First-principles data

Calculations on a random alloy of Ca3Ge0.381Sn0.619O in Pm-3m with r²SCAN yield an E_form of -1.78 eV per atom.

Calculations on Nb₇P₄ in C2/m with r²SCAN yield an E_form of -0.97 eV per atom.

Calculations on a random alloy of ZnAl₁.₅Ga₀.₅O₄ in Fd3̄m with r²SCAN yield an E_form of -2.67 eV per atom.

With r²SCAN, we obtain for a random alloy of Zn₀.₈₆₇Sn₀.₁₃₃S in F4̄3m (remark: The cell didn't keep the structure that is given, since its atoms moved up to 1.1 Å from their sites, so its values are those of a distorted form) an E_form of -0.83 eV per atom.